{"formula": "one-SH-one-H-per-dimer Ge(100)-(2×1) with all SH on the same side of the row", "case": "etch step (*Ge)2(*GeH)Ge(SH) + HF(g) + HF(g) → (*Ge)(*GeH)GeF(SH) + *GeH + HF(g) (HF breaking the Ge-Ge back bond, with a second HF as the proton's relay), site atom Ge initially bonded to S (2.26 Å) and three Ge (2.45, 2.46, 2.50 Å), 1.28 nm² supercell", "xc": "r²SCAN+rVV10", "bond length of the newly formed Ge–F bond in the product state [angstrom]": 1.77, "bond length of the newly formed Ge–H bond in the product state [angstrom]": 1.53}